At the SCAN level, RuPtGeSi (Pm) shows a computed Eg of 0.00 eV.
At the HSE12s level, NiPt4Mn4 (I4/mmm) (remark: not the ground state) shows a near-Fermi-level density of states (DOS, window half-width ≈ 0.2 eV) of 0.374 states/eV per atom, a degree of spin polarisation around EF of -33.59 % and a maximum atom-resolved spin moment of 4.288 μB.
According to r2SCAN+rVV10, Mg2Y3 (P4/mmm) (at 6 GPa) has a near-Fermi-level density of states (DOS, window half-width ≈ 0.2 eV) of 1.172 states/eV per atom.
At the MACE-MPA-0 (machine-learned potential) level, Ni3Co4Ru (Pmmm) shows a lowest optical phonon frequency at Γ (imaginary shown as negative) of 131.4 cm⁻¹.